Calculations on Li2MnF4 [Cmmm, orthorhombic] (+2% biaxial strain in the (001) plane, other dimensions held) with DFT (PBEsol) yield a largest spin moment on one atom of 4.550 μB, an energy relative to the unstrained cell of 2.520 meV/atom and a mean in-plane stress, positive in tension of 2.549 GPa. With DFT (r2SCAN), we obtain for NaLuCo2F8 [I422] a largest spin moment on one atom of 2.770 μB. Calculations on Mo2ZrVSe8 [P-3m1] with HSEsol yield a largest spin moment on one atom of 1.370 μB. With DFT (r2SCAN), we obtain for Ca3V2O8 [C2/m] a largest spin moment on one atom of 0.000 μB. With DFT (PBE), we obtain for Co20Ga3C6 [Fm-3m, cubic] a largest spin moment on one atom of 1.160 μB. Calculations on Co3SiO5 [Pmn21, orthorhombic] with DFT (r2SCAN) yield a largest spin moment on one atom of 2.660 μB. Calculations on α-iron trifluoride with DFT (PBEsol) (remark: not the ground state) yield a largest spin moment on one atom of 4.175 μB. In the lab, it shows an ordered moment of 4.45 μB (rhombohedral, for Fe, neutron diffraction). With DFT (r2SCAN), we obtain for Ba2TiVS6 [P-3m1, trigonal] (+2% biaxial strain in the (0001) plane) a largest spin moment on one atom of 0.549 μB.